Simulation summary

When neutral Zn_Cu (14-fold site) in TaCu3Zn2 (space group P4/mmm, tetragonal) (24-atom cell, μ_i = μ_i(pure element)) is calculated with SG4 (remark: doubtful: it includes the strain energy of another functional's geometry), the defect formation enthalpy ΔH_f is 0.10 eV.
We ran vdW-DF2 on neutral F_i in In2AlN2As (space group Imm2, orthorhombic) (30-atom cell, μ_i = μ_i(pure element)) (remark: doubtful: it includes the strain energy of another functional's geometry) and found that its defect formation enthalpy ΔH_f is -2.21 eV.
We ran r²SCAN on neutral Va_Al (next to 6 Al, 3 W and 3 Zr) in Zr3W3Al2C4 (space group P3m1, trigonal) (48-atom cell, μ_i = μ_i(pure element)) and found that its defect formation enthalpy ΔH_f is 3.28 eV.
We ran PBEsol on neutral Va_La in RbK2LaBr6 (space group R3, rhombohedral) (40-atom cell, μ_i = μ_i(pure element)) and found that its defect formation enthalpy ΔH_f is 10.89 eV.
When a neutral Si interstitial in Sn3Ge3Si (space group Imm2) (28-atom cell, from the pure elements) is calculated with N12 (remark: doubtful: it includes the strain energy of another functional's geometry), the defect formation enthalpy ΔH_f is 1.80 eV.
When neutral Va_Hf in HfI3 (hafnium triiodide) (space group P-31m, trigonal) (in the iodine-rich limit, using a cell of 24 atoms) is calculated with rVV10, the defect formation enthalpy ΔH_f is -4.62 eV.
When neutral Ga_Al (site 3 of 3) in In3Ga2Al3P8 (space group Pm, monoclinic) (32-atom cell, μ_i = μ_i(pure element)) is calculated with r²SCAN+D3(BJ)-ATM, the defect formation enthalpy ΔH_f is 0.44 eV.
When a neutral Li vacancy in LiPd2 (space group Fd-3m) (24-atom cell, Li-rich) is calculated with r²SCAN (remark: doubtful), the defect formation enthalpy ΔH_f is 2.52 eV.
We ran AM05 on neutral H_i in RhPd3Te6 (space group R3, rhombohedral) (30-atom cell, μ_i = μ_i(pure element)) (remark: doubtful: it includes the strain energy of another functional's geometry) and found that its defect formation enthalpy ΔH_f is 0.41 eV.
We ran r²SCAN+D3(BJ)-ATM on neutral Va_Nb (16-fold site) in Be3Nb (space group R-3m, rhombohedral) (in the niobium-rich limit, using a cell of 48 atoms) and found that its defect formation enthalpy ΔH_f is 3.97 eV.
We ran HSE06 on neutral C_i in RhPt2Cu8 (space group C2/m, monoclinic) (33-atom cell, μ_i = μ_i(pure element)) (remark: doubtful: it includes the strain energy of another functional's geometry) and found that its defect formation enthalpy ΔH_f is 2.30 eV.
We ran r²SCAN-L on neutral Va_Ta (next to 6 Se) in TaWSe2Te2 (space group P3m1, trigonal) (36-atom cell, μ_i = μ_i(pure element)) (remark: doubtful: it includes the strain energy of another functional's geometry) and found that its defect formation enthalpy ΔH_f is 3.47 eV.
We ran TM on neutral Va_Zn (site 3 of 4) in Zn7Se6Te (space group Imm2, orthorhombic) (28-atom cell, μ_i = μ_i(pure element)) (remark: doubtful: it includes the strain energy of another functional's geometry) and found that its defect formation enthalpy ΔH_f is 2.36 eV.
We ran HSE06 on neutral Sb_P in In6P2As3Sb (space group P2/m, monoclinic) (24-atom cell, μ_i = μ_i(pure element)) (remark: doubtful: it includes the strain energy of another functional's geometry) and found that its defect formation enthalpy ΔH_f is -0.03 eV.
We ran HSE06 on a neutral Cd-on-Zn antisite (site 3 of 6) in CdZn6Se7 (space group R3m) (42-atom cell, from the pure elements) (remark: doubtful: it includes the strain energy of another functional's geometry) and found that its defect formation enthalpy ΔH_f is 0.35 eV.
When neutral Zn_Au (5-fold site) in Ca3Au4Zn7 (space group P-1, triclinic) (28-atom cell, μ_i = μ_i(pure element)) is calculated with PBEsol, the defect formation enthalpy ΔH_f is 0.93 eV.